Calculated properties

| formula | space group | system | functional | remark | result |
|---|---|---|---|---|---|
| Au2BaInZn | No. 119 | (1 0 0) face, t_film = 6.7 Å | DFT (r2SCAN) | - | surface energy γ 0.72 J m⁻² |
| Bi3InS6 | No. 8 | substitutional Zn impurity at the Bi site (ZnBi) (site 3 of 3), 1-in-9 replacement | hybrid DFT (HSE06) | doubtful | maximum atom-resolved spin moment 0.094 μB |
| ordered Cu2Te0.5Se2.5 | No. 59 | substitutional P impurity at the Se site (PSe) (next to 4 Cu), 1-in-20 replacement | DFT-PBEsol | - | substitution energy 0.58 eV |
| AuSbSn | No. 198 | substitutional Se impurity at the Sb site (SeSb), 1-in-8 replacement | DFT-PBEsol | - | substitution energy -0.25 eV |
| HfS4W | No. 12 | - | rVV10 | - | E_form -1.08 eV atom⁻¹ |
| CaNNiP | No. 129 | (1 0 0) face, t_film = 10.9 Å | v2-sregTM | - | theoretical band gap 0.00 eV |
| GePdPt | No. 119 | (1 0 0) face, t_film = 4.0 Å | r²SCAN+SOC | doubtful: it includes the strain energy of another functional's geometry | surface energy γ 1.31 J m⁻² |
| C4MoNb2Ti | No. 119 | (1 0 0) face, t_film = 11.0 Å | PET-MAD-S 1.6 (machine-learned potential) | - | surface energy γ 1.39 J m⁻² |
| B8Cr4NbTa3 | No. 8 | - | MACE-MPA-0 (machine-learned potential) | - | K0 290 GPa |
| IrV7 | No. 229 | - | rSCAN | - | theoretical band gap 0.00 eV |
| BrClCo2Te2 | No. 25 | - | PBEsol+SOC | doubtful | DOS within ~0.2 eV of EF 0.589 states/eV per atom |
| Cl6CsMnV | No. 149 | (11-20) face, t_film = 9.5 Å | r²SCAN+rVV10 | - | electron affinity χ 5.62 eV |
| AlGa3N2P2 | No. 1 | - | TM | - | DOS within ~0.4 eV of EF 0.054 states/eV per atom |
| Br6GePb2 | No. 162 | - | HSE03 | - | theoretical minimum direct energy gap 2.779 eV; hole effective mass (harmonic mean over directions) 0.952 m₀ |
| Pb3SnZr5 | No. 193 | - | LAK | - | DOS within ~0.4 eV of EF 0.548 states/eV per atom |
| CeGa2 | P6/mmm | (11-20) surface, 6.3 Å film | hybrid DFT (HSE06) | doubtful: it includes the strain energy of another functional's geometry | surface energy γ 1.16 J m⁻² |
| Ca6O8V | No. 139 | - | AM05 | doubtful: the average over energy may be far from the value at the Fermi level itself, and can even change the other way | DOS within ~0.4 eV of EF 0.271 states/eV per atom |
| NaO (sodium peroxide) | No. 64 | neutral interstitial F atom (F_i), 32-atom host supercell | r²SCAN+D3(BJ) | - | net spin magnetization integrated over the cell 1 μB; maximum atom-resolved spin moment 0.119 μB |
| Nb5Si4 | No. 193 | neutral Si vacancy (VSi) (8-fold site), 36-atom host supercell | hybrid DFT (HSE06) | - | DOS within ~0.4 eV of EF 0.378 states/eV per atom |
| Ag2F5Zn | No. 63 | - | SevenNet-l3i5 (machine-learned potential) | without LO-TO splitting | maximum zone-center phonon frequency (no LO-TO splitting) 395 cm^-1 |
| Zr2Ti2C3N | R-3m | (11-20) surface, 4.7 Å film | PET-OMAD-S (machine-learned potential) | - | surface energy γ 3.48 J m⁻² |
| RbNaMgO2 | - | (001) film, about 9 Å thick (on the ordered crystal's own axes) | DFT (r2SCAN) | - | electron affinity χ 1.42 eV |
| As2Be2LiNa | No. 164 | (11-20) face, t_film = 7.6 Å | hybrid DFT (HSE06) | - | electron affinity χ 2.90 eV |
| MgN3Zr2 | No. 62 | - | DFT-PBEsol | - | V/N 11.4 Å³/atom |